When glassy Ta21.3Si6.5Pb3.1O69.2 is calculated with r2SCAN+rVV10 (remark: a learned potential made the glass), the mean Born effective charge of oxygen is -2.31 e, the mean Born effective charge of lead is 3.18 e, the mean Born effective charge of silicon is 3.96 e and the mean Born effective charge of tantalum is 5.90 e. When amorphous La53Ta27Al15Hf5 oxide is calculated with r2SCAN+rVV10 (remark: a learned potential made the glass), the mean Born effective charge of aluminum is 2.75 e, the mean Born effective charge of hafnium is 4.93 e, the mean Born effective charge of lanthanum is 4.16 e, the mean Born effective charge of oxygen is -2.41 e and the mean Born effective charge of tantalum is 5.39 e. When glassy Hf15.1Zr13.1Y6.2O65.6 is calculated with r2SCAN+rVV10 (remark: a learned potential made the glass), the mean Born effective charge of hafnium is 5.00 e, the mean Born effective charge of oxygen is -2.53 e, the mean Born effective charge of yttrium is 3.96 e and the mean Born effective charge of zirconium is 5.05 e. We ran r2SCAN+rVV10 on glassy germanium-selenium-sulfur (33 at.% Ge, 37 at.% Se and 30 at.% S) (remark: a learned potential made the glass) and found that its mean Born effective charge of germanium is 2.43 e, its mean Born effective charge of sulfur is -1.38 e and its mean Born effective charge of selenium is -1.03 e. When glassy Ti15.7Hf9Ta7.4O67.9 is calculated with r2SCAN+rVV10 (remark: a learned potential made the glass), the mean Born effective charge of hafnium is 5.40 e, the mean Born effective charge of oxygen is -2.55 e, the mean Born effective charge of tantalum is 6.23 e and the mean Born effective charge of titanium is 5.03 e. We ran r2SCAN+rVV10 on non-crystalline SiCN:H (30 at.% Si, 17 at.% C, 5 at.% N and 48 at.% H, density 2.214 g/cm³) (remark: a learned potential made the glass) and found that its mean Born effective charge of carbon is -2.22 e, its mean Born effective charge of hydrogen is -0.41 e, its mean Born effective charge of nitrogen is -2.60 e and its mean Born effective charge of silicon is 2.37 e. When glassy (Sn0.8Zr0.14Ge0.06)O2 is calculated with r2SCAN+rVV10 (remark: a learned potential made the glass), the mean Born effective charge of germanium is 3.64 e, the mean Born effective charge of oxygen is -2.14 e, the mean Born effective charge of tin is 4.19 e and the mean Born effective charge of zirconium is 5.01 e. We ran r2SCAN+rVV10 on amorphous Ta82Zr10Si8 oxide (remark: a learned potential made the glass) and found that its mean Born effective charge of oxygen is -2.43 e, its mean Born effective charge of silicon is 4.08 e, its mean Born effective charge of tantalum is 6.11 e and its mean Born effective charge of zirconium is 5.52 e.